First-principles data

compound	symmetry	functional	phonon free energy F_ph(50 K) [meV per atom]	phonon free energy F_ph(100 K) [meV per atom]	phonon free energy F_ph(200 K) [meV per atom]	phonon free energy F_ph(298 K) [meV per atom]	phonon free energy F_ph(600 K) [meV per atom]	phonon free energy F_ph(1000 K) [meV per atom]
LaCoC2	Cc	r²SCAN	72	70	59	41	-49	-223
CrS3Th	Pnma, orthorhombic	r²SCAN	36	32	15	-12	-139	-365
Mn3PdO8	R-3m	r2SCAN+U+rVV10	81	80	75	64	-3	-146
AlIrBr6	C2	r2SCAN+rVV10	28	23	2	-31	-175	-424
NaGaGe2O6	C2/c	r²SCAN	72	71	62	47	-36	-201
AgF6Ni	R-3, rhombohedral	r2SCAN+U	51	49	38	17	-84	-277
CaF6Pt	P-31c, trigonal	r²SCAN	54	51	37	15	-92	-290
Ag2KPS4	I-42m, tetragonal	r²SCAN	35	30	7	-26	-167	-413
Zn2GeSiAs4	I-4	r²SCAN	36	32	15	-12	-139	-365
Cr2Se4V	C2/m, monoclinic	r²SCAN	33	30	14	-14	-140	-367
Ti6CN	P-31c	r²SCAN	57	55	45	27	-67	-248
Ba3PtS2	Immm, orthorhombic	r2SCAN+rVV10	19	12	-16	-57	-224	-506
Cu2O3	Ia-3	r²SCAN	63	62	54	37	-48	-218
Ca6Ni5O15	P21, monoclinic	r2SCAN+U	67	66	58	43	-38	-202
O4PRh	Imma, orthorhombic	r²SCAN	95	94	88	77	11	-127
ordered Cd0.5Zn0.5O	Pmn21, orthorhombic	r²SCAN	52	49	35	12	-96	-297
LiMnF4·H2O	Pnma, orthorhombic	r2SCAN+U	114	113	104	88	5	-156
Ca3BCNCl2	Pnma	r²SCAN	62	60	48	28	-73	-262
ZB AsGa	-	r²SCAN	33	30	12	-17	-146	-378
ZrTaVO6	P42nm	r2SCAN+U	67	66	57	42	-42	-209
AmAsO4	I41/a, tetragonal	r²SCAN	69	68	57	40	-49	-221
B3Nb2	Cmcm, orthorhombic	r²SCAN	83	82	77	66	-1	-142
F4In	C2/m, monoclinic	r2SCAN+rVV10	49	45	28	3	-115	-328
MgNiO9Ti3Zn	P3, trigonal	r2SCAN+U	71	70	64	50	-26	-183